Simulation summary

Task: estimate the r2SCAN+rVV10 with independent particles and HSE06's gap, where absorption reaches 1 per μm result for ZnK2PF (space group P6_3/mmc, No. 194).
Answer: photon energy at which the absorption coefficient reaches 1 μm⁻¹ 2.13 eV

Q: What does r2SCAN with independent particles and HSE06's gap, where absorption reaches 1 per μm give for BaYAgS3 (space group C2/m) (remark: 0.77 eV above the gap)?
A: The photon energy at which the absorption coefficient reaches 1 μm⁻¹ is 2.64 eV.

Q: What does r2SCAN with independent particles and G0W0's gap, where absorption reaches 1 per μm give for ZrTiO4 (space group I-4m2) (remark: by direct transitions alone, 0.37 eV above the indirect gap)?
A: The photon energy at which the absorption coefficient reaches 1 μm⁻¹ is 4.27 eV.

Task: estimate the r2SCAN+rVV10 with independent particles and r2SCAN+rVV10's gap, where absorption reaches 1 per μm result for Sr4SiAs4 (space group I-42m, No. 121) (remark: by direct transitions alone, 0.21 eV above the indirect gap).
Answer: photon energy at which the absorption coefficient reaches 1 μm⁻¹ 1.22 eV

Q: What does r2SCAN+rVV10 with independent particles and r2SCAN+rVV10's gap, where absorption reaches 1 per μm give for BaNb2WSe6 (space group R32) (remark: by direct transitions alone, 0.11 eV above the indirect gap)?
A: The photon energy at which the absorption coefficient reaches 1 μm⁻¹ is 1.30 eV.

Task: estimate the r2SCAN with independent particles and r2SCAN's gap, where absorption reaches 1 per μm result for Ca3SbAs (space group R-3, No. 148) (remark: by direct transitions alone, 0.16 eV above the indirect gap).
Answer: photon energy at which the absorption coefficient reaches 1 μm⁻¹ 1.88 eV

Task: estimate the r2SCAN with independent particles and G0W0's gap, where absorption reaches 1 per μm result for anatase TiO2 (space group I41/amd) (remark: by direct transitions alone, 0.34 eV above the indirect gap).
Answer: photon energy at which the absorption coefficient reaches 1 μm⁻¹ 4.07 eV

Task: estimate the r2SCAN+rVV10 with independent particles and HSE06's gap, where absorption reaches 1 per μm result for Sn2Hg3Rb2F12 (space group C2/m, No. 12) (remark: by direct transitions alone, 0.14 eV above the indirect gap).
Answer: photon energy at which the absorption coefficient reaches 1 μm⁻¹ 3.46 eV

Q: What does r2SCAN+rVV10 with independent particles and r2SCAN+rVV10's gap, where absorption reaches 1 per μm give for AsSeI (space group P21/c) (remark: by direct transitions alone, 0.11 eV above the indirect gap)?
A: The photon energy at which the absorption coefficient reaches 1 μm⁻¹ is 1.69 eV.

Q: What does r2SCAN with independent particles and HSE06's gap, where absorption reaches 1 per μm give for c-BAs (gap: HSE06, wavelength: 589, thickness: 500) (remark: by direct transitions alone, 2.28 eV above the indirect gap)?
A: The photon energy at which the absorption coefficient reaches 1 μm⁻¹ is 4.11 eV.

Task: estimate the r2SCAN with independent particles and HSE06's gap, where absorption reaches 1 per μm result for CaZnBeN2 (space group Fmmm) (remark: by direct transitions alone, 0.33 eV above the indirect gap).
Answer: photon energy at which the absorption coefficient reaches 1 μm⁻¹ 3.38 eV

Q: What does r2SCAN with independent particles and HSE06's gap, where absorption reaches 1 per μm give for MoCaBa3O7 (space group P2_1, No. 4)?
A: The photon energy at which the absorption coefficient reaches 1 μm⁻¹ is 3.69 eV.

Task: estimate the r2SCAN with independent particles and r2SCAN's gap, where absorption reaches 1 per μm result for SrP (space group Immm, No. 71) (gap: own, wavelength: 589, thickness: 500) (remark: by direct transitions alone, 0.68 eV above the indirect gap).
Answer: photon energy at which the absorption coefficient reaches 1 μm⁻¹ 1.13 eV

Task: estimate the r2SCAN+rVV10 with independent particles and HSE06's gap, where absorption reaches 1 per μm result for SrPtS (space group Pnma) (gap: HSE06, wavelength: 589, thickness: 500) (remark: by direct transitions alone, 0.06 eV above the indirect gap).
Answer: photon energy at which the absorption coefficient reaches 1 μm⁻¹ 1.24 eV

Task: estimate the r2SCAN with independent particles and HSE06's gap, where absorption reaches 1 per μm result for Sn2GaHg3F9 (space group P-1, No. 2) (remark: by direct transitions alone, 0.51 eV above the indirect gap).
Answer: photon energy at which the absorption coefficient reaches 1 μm⁻¹ 2.64 eV

Q: What does r2SCAN+rVV10 with independent particles and HSE06's gap, where absorption reaches 1 per μm give for K4ZnPF3 (space group P63/mmc)?
A: The photon energy at which the absorption coefficient reaches 1 μm⁻¹ is 2.31 eV.